With MACE-MPA-0 (machine-learned potential), we obtain for AlPS2Se2 (P1) an energy of formation of -0.46 eV/atom.